First-principles data

Task: estimate the r²SCAN+rVV10//rev-vdW-DF2 result for Al(N(CH3)2)Cp adsorbed on Al-terminated θ-CuAl2(001) (remark: the same calculation in rev-vdW-DF2 missed its lab check).
Answer: ΔEf [Al(s), CH4(g), NH3(g), H2(g) reference] 6.73 eV

Q: What does transition-state theory on rev-vdW-DF2//r²SCAN+rVV10 give for the reaction O-H* + Ru(tmm)(CO)3 → O-Ru(CO)3(tmm·H)* (Ru(tmm)(CO)3 = tricarbonyl(trimethylenemethane)ruthenium) at a full inhibitor layer of (dimethylamino)trimethylsilane (bound by SiMe3(NMe2) + H* → SiC3H9* + C2H7N; 2.5 per nm²) on amorphous Si2N2O with 1.7 NH2, 3.4 OH and 3.4 NH per nm² (1.18 nm² cell, gas at 10 Pa) (remark: not checked against measurements; from a constrained structure, not a true saddle; its edge-sharing tetrahedra may be unusually reactive; one patch of a glass that a learned potential made; the final products' energy is unknown; the slab has a lower form; with estimated vibrations)?
A: The log₁₀ of the net reaction rate per surface site (s⁻¹) at 150 °C, side reactions ignored is -44.0, the log₁₀ of the net reaction rate per surface site (s⁻¹) at 250 °C, side reactions ignored is -35.7 and the log₁₀ of the net reaction rate per surface site (s⁻¹) at 350 °C, side reactions ignored is -30.1.

Task: estimate the r²SCAN+rVV10//rev-vdW-DF2 result for TaCl5* + AlH2* -> TaCl4* + AlH2Cl* on Al-terminated Al3Ta (110) (remark: the same calculation in rev-vdW-DF2 missed its lab check).
Answer: ETS − EIS, with the reactants adsorbed separately as the initial state 0.04 eV

Q: What does r²SCAN with HSE06 band edges give for the Co interstitial in cubic boron monophosphide (remark: a lower state may be missing; less sure for a partly filled d or f shell)?
A: The (+1/0) CTL above the VBM is 0.97 eV, the (+1/0) CTL below the CBM is 0.99 eV, the (0/−1) CTL above the VBM is 1.53 eV and the (0/−1) CTL below the CBM is 0.43 eV.

Q: What does optB88-vdW//r²SCAN+rVV10 give for MoCl5 adsorbed on a full inhibitor layer of 3-hexyne (bound by hexyne + H* → C6H11*; 2.5 per nm²) on amorphous HfO2 surface bearing 6.7 OH groups per nm² (1.19 nm² cell) (remark: not checked against measurements; one patch of a glass that a learned potential made; the adsorbed precursor is ionized, so this holds only at about one per cell)?
A: The adsorption energy for molecular (undissociated) adsorption, negative if favorable is -1.01 eV.

Q: What does r²SCAN molecular dynamics give for one impact of a neutral 14.3 eV Xe atom on pristine Pt(111) (incident at 45° from the normal, on a line that passes 1.71 Å from Pt at the top and 0.47 Å from Pt at the top, slab at 0 K) (remark: one trajectory, not a mean)?
A: The peak depth of the impinging Xe relative to the slab's highest atom (negative on the vacuum side) is -1.65 Å, the projectile–Pt d_min over the whole run is 2.10 Å and the highest single-atom platinum recoil energy in the target is 2.68 eV.

Q: What does PBE0-D3(BJ)/SMD//B3LYP-D4 give for H2SO4 attack on a WO2(OH)-OWO2OH cluster representing WO3 with W–O bond rupture in aqueous medium (3 further explicit waters, etchant at 1 mol/L, its parts already together, a path on which the metal first binds the new group) (remark: this method missed its lab check; the change with temperature is unreliable; a lower path may exist; the metal has fewer neighbors than in many solids, so may react far more easily than its film; the metal may hold too few waters; ωB97M-V's barriers on metals are below measured ones; forms with a further bridge, which can be much lower, were left out)?
A: The log10 of the Eyring rate constant per bond (s⁻¹) at 80 °C and 1 M preassociated etchant is 7.0 and the log10 of the Eyring rate constant per bond (s⁻¹) at 160 °C and 1 M preassociated etchant is 7.4.

Q: What does B2GP-PLYP-D3(BJ)//ωB97X-D3(BJ) give for TaO2⁻ formation through loss of neutral OH in DEA to gaseous TaO2(OH) (remark: not checked against measurements)?
A: The thermodynamic energy threshold E_thr at 0 K is 2.75 eV.